## InAuSn₈ (C222)
r2SCAN results
remark: doubtful: it includes the strain energy of another functional's geometry
ΔH_mix relative to AuSn₄ (Ccce) and InSn₄ (Ccce): 2.756 meV/atom